Calculated properties

Compound  Space group  Functional  Remark  Computed band gap [eV]
Nb2O2IBr3  No. 1  HSE06 hybrid DFT  -  1.80
NdNi4Al  Cmmm  r2SCAN meta-GGA  4f levels left out  0.00
H5As3O10  P-1  HSE06+D3  -  5.65
CsCl2F7  No. 12  HSE06 hybrid DFT  -  4.75
Li2TiO3  No. 15  r2SCAN+U  -  3.10
NaIrSnH6  F-43m  DD-r2SCANH with spin-orbit coupling  -  2.55
LaSn2  No. 65  r2SCAN meta-GGA  -  0.00
Pb2ScSbO6  No. 146  DD-RSH-CAM with spin-orbit coupling  -  4.52
Cs4NaBi2  No. 166  HSE06 hybrid DFT  -  0.28
Sm2Bi2Si3O12  I213  HSE06 hybrid DFT  4f levels left out  5.70
PbPtI6  C2/c  HSE06 hybrid DFT  -  1.09
In2SeS  C2/c  r2SCAN+rVV10  -  0.54